First-principles data

We ran DFT (r2SCAN) on ZnCuSi$_3$N$_5$ (P2$_1$) and found that its crystal density is 4.71 g/cm³, its E$_{hull}$ (compound itself excluded from the hull) is 110 meV atom⁻¹ and its E$_{coh}$ is 5.21 eV atom⁻¹.
We ran r2SCAN+U on W$_8$Cu$_7$PbO$_{32}$ (C2) and found that its calculated bandgap energy is 0.59 eV.